Simulation summary

According to r²SCAN, a neutral scandium-on-aluminum antisite defect (8-fold site) in Sc$_4$MoAl$_3$ intermetallic (space group I4/mmm, #139) (calculated in a cell of 32 atoms) has a near-Fermi-level density of states (DOS, window half-width ≈ 0.4 eV) of 0.592 states/eV per atom.
At the GGA-PBEsol level, the hafnium titanium zirconium oxide HfTiZr$_2$O$_2$ (space group Pm, #6) shows a bulk elastic modulus of 180 GPa.
According to HSE, the (001) surface of YVO3 (space group Pnma) (10.4 Å film) (remark: doubtful) has an electron affinity of 2.45 eV.
At the SevenNet-0 (machine-learned potential) level, Pd$_3$Pt$_3$AlIn intermetallic (space group C2/m, #12) shows a v$_t$ (polycrystal) of 1.855 km s⁻¹ and a Debye characteristic temperature from elastic data of 248.3 K.
According to HSE, cryolite-type Na$_3$ScF$_6$(0 0 1) (4.1 Å thin film) has a mean nearest-neighbor separation of 2.057 angstrom, a slab thickness between the outermost nuclei of 3.598 angstrom and a smallest interatomic separation of 1.999 angstrom.
According to r²SCAN, a manganese substitutional on tungsten in NbWIr$_6$ intermetallic (space group P$\bar{6}$m2, #187) (sublattice concentration 1/6) has a substitution energy of 0.47 eV.
At the TM level, the point defect Sb_Te (site 1 of 2) in monoclinic Zn3SSeTe (space group Pm, no. 6) (sublattice concentration 1/4) shows a computed widest DOS gap near the Fermi level E$_F$ of 0.505 eV and a computed occupied-unoccupied gap of 0.000 eV.
According to r²SCAN+rVV10, the (1 0 0) surface of hafnium titanium chromium nitride Hf$_2$TiCrN$_4$ (space group I$\bar{4}$m2, #119) (film 10.9 angstroms in thickness) has a magnetization M of 0.35 μ_B/atom.
At the PET-OMat-S+D3(BJ) (machine-learned potential) level, the (0001) surface of iron copper oxide FeCuO$_3$ (space group R$\bar{3}$, #148) (film 18.2 angstroms in thickness) (remark: not the ground state) shows an E$_{surf}$ of 1.06 J/m^2.
According to v2-sregTM, IrCoNiAl3 (space group Amm2) has a computed E$_{gap}$ of 0.00 eV.
According to r²SCAN, the (1 1 0) surface of Sc$_3$Ru$_2$Ir intermetallic (space group P4/mmm, #123) (film 4.5 angstroms in thickness) has a work function of 3.09 eV.
At the r²SCAN level, a slab cut parallel to the (110) plane of HfTiMoNi intermetallic (about 9 Å thick, with cobalt in place of the outermost nickel) (remark: doubtful) shows a work function of 4.37 eV.
According to MS-B86bl, the (001) surface of UGeO4 (space group I41/a) (5.5 Å film) (remark: doubtful: it includes the strain energy of another functional's geometry) has an E$_{surf}$ of 0.64 J/m^2.
According to vdW-DF2, a niobium substitutional on tungsten (next to 6 Te) in W$_2$STe$_3$ (space group P$\bar{3}$m1, #164) (8.33% Nb substitution) (remark: doubtful) has a net spin magnetic moment per cell of 0.208 μB and a maximum local spin moment of 0.045 μB.
According to GGA-PBEsol, the (10$\bar{1}$1) surface of Ir$_3$Co$_2$ intermetallic (space group R$\bar{3}$m, #166) (film 9.2 angstroms in thickness) has a work function of 5.08 eV.
According to HLE16, the copper manganese bismuth selenide CuMnBiSe$_3$ (space group P2$_1$/m, #11) (remark: not the ground state) has a magnetization M of 0.83 μ_B/atom.
According to r²SCAN, FeCo$_4$Ir$_7$ intermetallic (space group P2/m, #10) has a volume of 13.0 Å³/atom.
At the r²SCAN level, the (0 1 0) surface of CrRh$_5$ intermetallic (space group Cmmm, #65) (film 22.4 angstroms in thickness) shows a magnetization M of 0.17 μ_B/atom.
According to r²SCAN+D3(BJ), As substituting for S (next to 3 W) in W3VS6Se2 (space group Imm2) (1 in 12) has a lattice parameter along the a axis of 3.217 angstrom, a cell length b of 24.70 angstrom, a c lattice constant of 5.562 angstrom, a mean dopant–neighbour distance over the 3 closest atoms of 2.531 angstrom and a change in average atomic volume of 0.310 %.
According to GGA-PBEsol, a slab cut parallel to the (110) plane of Ta$_4$Rh intermetallic (slab thickness ca. 10 Å, Miller indices {310} in the underlying cubic lattice, Nb substitution at the outermost Ta positions) has a mean nearest-neighbor separation of 2.732 angstrom, a vertical distance between the top and bottom atoms of 8.709 angstrom and a separation between a replacement atom and the closest atom in the rest of the thin film of 2.697 angstrom.
At the HSE06+D3 level, CdSbO$_2$F (space group P2$_1$/m, #11) shows an avg. interlayer spacing of 5.340 angstrom.
At the GGA-PBEsol level, Cu substituting for V (6-fold site) in V3B2 (space group P4/mbm) (16.7% Cu) shows a near-Fermi-level density of states (DOS, window half-width ≈ 0.4 eV) of 0.630 states/eV per atom.
At the DFT-LDA level, a sheet of TeSe2 (space group R-3m) (3 layers) (remark: doubtful: the gap is so narrow that the bands may be crossed or inverted) shows a computed E$_{gap}$ of 0.14 eV.
At the optB88-vdW level, the (100) surface of Cd2HgTe3 (space group Pmn21) (9.2 Å film) shows an electron affinity of 4.05 eV.
At the DFT-LDA level, a gold substitutional on silicon (site 3 of 3) in beta′-Mg$_9$Si$_5$ (sublattice concentration 1/10) shows a near-Fermi-level density of states (DOS, window half-width ≈ 0.4 eV) of 0.251 states/eV per atom.
According to r²SCAN, the potassium cadmium zinc arsenide KCd$_2$Zn$_2$As$_3$ (space group R$\bar{3}$m, #166) (remark: doubtful: the gap is so narrow that the bands may be inverted) has a hole effective mass (harmonic mean over directions) of 0.082 m0.
At the SCAN+rVV10 level, the (10$\bar{1}$0) surface of ScNi$_3$Ga$_2$ intermetallic (space group P6$_3$/mmc, #194) (film 3.5 angstroms in thickness) shows a near-Fermi-level density of states (DOS, window half-width ≈ 0.2 eV) of 0.687 states/eV per atom.
According to PET-OMat-S (machine-learned potential), a boron substitutional on zinc in cadmium mercury zinc sulfide CdHg$_2$ZnS$_4$ (space group I$\bar{4}$2m, #121) (sublattice concentration 1/4) has a substitution energy of 1.78 eV.
According to SOGGA, La$_3$Ir$_3$Ga$_2$ intermetallic (space group P2$_1$/m, #11) has a near-Fermi-level density of states (DOS, window half-width ≈ 0.4 eV) of 0.652 states/eV per atom.
At the PBEsol+D3(BJ) level, a silver substitutional on indium in fluorite-type In$_2$Au (12.5% Ag substitution) shows a near-Fermi-level density of states (DOS, window half-width ≈ 0.4 eV) of 0.360 states/eV per atom.
According to HSE06@PBE, the cubic Li$_2$S (1 1 0) surface (film 16.0 angstroms in thickness) has a computed E$_g$^dir of 4.443 eV.
At the PBEsol+D3 level, Cd3HgZnS5 (space group R3m) shows a computed E$_g$^dir of 0.670 eV.